K3VO3S (space group P21/m), fluorine-on-oxygen substitution, 2e (0.69, 0.25, 0.52) by HSE -> donor level (0/1+) above E_v 1.90 eV, donor level (0/1+) below E_c 2.44 eV